Within r2SCAN meta-GGA, an O atom (bonded to 2 Ga and 2 Zn at 1.91 to 2.16 Å) in low-density a-InGaZnO4 (ρ = 5.53 g/cm³) (defect-free, quenched sample 4) (remark: such values missed their lab check; a learned potential made the glass) is found to have a nuclear quadrupole coupling constant C_Q of ¹⁷O of 3.69 MHz and a quadrupole asymmetry parameter η of 0.70.